α-cristobalite SiO2(101) surface with 4.9 single silanol groups per nm², band of the skeletal bend at Ru bonded to six C and O (mixed with the skeletal bend at C bonded to O and Ru; skeletal bend at CH bonded to two C and Ru; one mode per cell) at the reacting site after the step Ru(chd)(CO)3 → Ru(chd)(CO)2* + CO (chd = 1,3-cyclohexadiene), simulation cell of 1.6 nm² by r2SCAN+rVV10 (remark: such values missed their lab check in r2SCAN+rVV10; the product may have lower forms) → wave number (harmonic) 603 cm-1